compound, symmetry, case, theory, result
Zn2SnSiN4, Pc, "Al_Zn (site 1 of 2), with 12.5% aluminum", r²SCAN, lattice constant a 5.267 Å; lattice constant b 5.547 Å; lattice constant c 8.344 Å; mean distance from the doped site to its 4 nearest neighbours 1.912 Å; change in volume per atom 0.183 %
In2Al3As4Sb, R3m, -, GGA-PBE, lattice constant a 4.254 Å; lattice constant c 52.02 Å; density 4.474 g/cm³; mean distance to the nearest neighbour 2.534 Å; shortest distance between two atoms 2.470 Å
ordered WSe0.25Te1.75, Pm, "Mo_W (site 1 of 4), 1/8 substitution", rev-vdW-DF2, lattice constant a 6.069 Å; lattice constant b 3.507 Å; lattice constant c 14.02 Å; mean distance from the doped site to its 6 nearest neighbours 2.684 Å; change in volume per atom -0.056 %
PtNi3Si4, R3, "Al_Si (next to 6 Ni, 1 Pt and 6 Si), with 6.25% aluminum", GGA-PBE, lattice constant a 6.544 Å; lattice constant c 8.046 Å; mean distance from the doped site to its 13 nearest neighbours 2.688 Å; change in volume per atom 0.054 %
ordered Ge0.5Sn2.5N4, Pm, -, GGA-PBE, lattice constant a 8.701 Å; lattice constant b 3.409 Å; lattice constant c 8.802 Å; density 5.686 g/cm³; mean distance to the nearest neighbour 1.998 Å; β of the conventional cell 119.5 °
alpha-ThSi2-type LaSi2, I41/amd, "Lu substituting for La, 1 in 10", GGA-PBE, lattice constant a 4.306 Å; lattice constant c 13.84 Å; mean distance from the doped site to its 12 nearest neighbours 3.176 Å; change in volume per atom -1.499 %
YSc4N5, C2/m, -, GGA-PBEsol, lattice constant a 10.68 Å; lattice constant b 3.220 Å; lattice constant c 7.900 Å
Si2Ge2H, -, sheet, GGA-PBEsol, lattice constant a 3.919 Å; lattice constant b 6.765 Å; height between the outermost atoms 13.52 Å